Crystal; Space group; Method; Plasma frequency [eV]; Rms Fermi velocity [×10⁵ m/s]; Resistivity times mean free path [×10⁻¹⁶ Ω m²]; Lowest plasma frequency [eV]; Highest plasma frequency [eV]; Resistivity times mean free path along best axis [×10⁻¹⁶ Ω m²]
tetragonal Sr-Mn-Pt-Sn compound Sr2MnPt4Sn3; P-4m2; DFT-r2SCAN; 3.17; 4.48; 23.8; 1.37; 3.76; 17.4